a Ge dangling bond (backed by two Ge and one Si) near the interface of SiO2 on relaxed Si0.25Ge0.75(001), 0.5 Å into the Si0.25Ge0.75 from interface 2, total charge 0, reaction: Ge• + HF → Ge-F + H
functional: HISS
remark: one path at one site in one model; a route with other bond changes is lower; not checked against measurements
transition-state energy, ETS, with the bare neutral dangling bond and HF in the gas phase as the energy zero: 1.96 eV